Simulation summary

At the rev-vdW-DF2 on r²SCAN+rVV10 geometries level, one Cs atom on free-standing monolayer h-BN with a six-atom hole (one ring) whose 6 rim atoms each carry one H (remark: not checked against measurements) shows a through-plane migration barrier across the sheet from the landing site of 2.64 eV.

At the RPBE on r²SCAN+rVV10 geometries level, a single Zn adatom on suspended graphene with a tetravacancy made by removing one C atom and its three neighbours, each of its 6 edge atoms terminated by one H (remark: not checked against measurements) shows a through-plane migration barrier across the sheet from the landing site of 1.66 eV.